BaVNiAs$_{2}$ (#119); r2SCAN; calculated band-gap energy: 0.00 eV
Pb$_{3}$S$_{2}$Te (#2), neutral Pb vacancy (next to 5 S and 1 Te), 24-atom supercell, elemental reference states; HSE06 (remark: doubtful: it includes the strain energy of another functional's geometry); formation energy: 2.55 eV
PtTe$_{5}$, (100)-oriented film, roughly 10 Å in thickness, outermost Te sites occupied by Se; HSE12s+SOC; electronic density of states near the Fermi level (within about 0.2 eV): 0.376 states/eV per atom
rhombohedral KNbO3 (R3m); vdW-DF3-opt2; calculated widest band gap in the vicinity of the Fermi level: 2.153 eV; calculated HOMO-LUMO energy gap ΔE$_{HL}$: 2.153 eV
(110)-oriented Ti$_{4}$WCo$_{3}$ surface (#123), 10.7 Å thick film; PBEsol; γ$_{surf}$: 2.31 J m⁻²
Co4RhNiAl6 (Imm2); r2SCAN (remark: doubtful: it includes the strain energy of another functional's geometry); E$_{f}$: -0.68 eV atom⁻¹
Ba$_{2}$WO$_{3}$F$_{4}$ (#9), P substitutional on O (site 2 of 3), sublattice concentration 1/12; PBEsol (remark: doubtful); calculated widest band gap in the vicinity of the Fermi level: 1.436 eV
Sn3PtS8 (R-3m); HSE06+D3; cell volume per atom: 22.7 Å³ per atom